First-principles data

| Formula | Space group | Case | expt. | Theory | Remark | Result |
|---|---|---|---|---|---|---|
| TmNiGa | Pnma | (201)-oriented surface, non-spin-polarized | - | r²SCAN | - | surface energy γ 1.53 J/m^2 |
| CdIn$_{4}$Sb$_{4}$S | Cm | - | - | r2SCAN+rVV10 | - | shear modulus 21 GPa; modulus of elasticity in tension 55 GPa |
| Na13Pb2 | P-1 | (01-1) surface | - | r²SCAN | - | surface energy γ 0.27 J/m^2 |
| Ba$_{3}$In$_{2}$WO$_{9}$ | P-3m1 | - | - | r2SCAN+rVV10 | - | bulk modulus K 148 GPa |
| Hf$_{3}$Co$_{2}$Si$_{3}$ | Cmcm | - | - | r²SCAN | the magnetic order is undecided | largest site-resolved magnetic moment 0.67 μ_B; saturation magnetization 0.13 T; absolute spin polarisation at the Fermi level 24 %; FM stabilisation energy against the most favourable competing order 1 meV per magnetic atom |
| hexagonal yttrium sesquioxide | P-3m1 | - | - | AFQMC on cohesion (against r2SCAN) | - | cohesive energy correction ΔE$_{coh}$ from AFQMC 0.05 eV atom⁻¹ |
| wurtzite carborundum | - | (11-20)-oriented surface | SiC (phase not stated): mean surface energy = 2.8 J/m² (ceramic) | r2SCAN+rVV10 | - | surface energy γ 3.09 J/m^2 |
| MnRh$_{4}$Ge$_{2}$ | R-3m | - | - | r²SCAN | - | density 9.99 g/cm^3; energy relative to the most stable decomposition products 6 meV/atom; E$_{coh}$ 5.19 eV atom⁻¹; total DOS at the Fermi energy 0.32 per eV per atom |
| CdZn3Se4 | P-43m | - | - | HSE | - | average volume per atom 24.5 Å³ per atom |
| Bi$_{2}$Ge$_{3}$Se$_{6}$ | R-3m | - | - | optB86b-vdW | - | calculated electronic band gap 0.29 eV |
| TiV$_{2}$N | P4/nmm | - | - | r²SCAN | - | shear modulus 94 GPa; modulus of elasticity in tension 245 GPa |
| HgZn$_{2}$Te$_{2}$Se | Cmc2$_{1}$ | (100)-oriented surface | - | r2SCAN+rVV10 | - | surface energy γ 0.37 J/m^2 |
| ThTe$_{2}$Br$_{2}$ | C2/m | - | - | r2SCAN+rVV10 | - | formation energy from the elements -1.43 eV atom⁻¹ |
| CoIn$_{2}$ | Fddd | (111)-oriented surface, non-spin-polarized | - | GGA-PBEsol | - | surface energy γ 1.00 J/m^2 |
| Ca5P3H | P63/mcm | (0001) surface | - | r2SCAN+rVV10 | may be polar | surface energy γ 1.06 J/m^2 |
| Ti$_{2}$Mn$_{4}$Al$_{3}$ | P-3m1 | (11-20)-oriented surface | - | r²SCAN | - | vacuum work function 4.24 eV |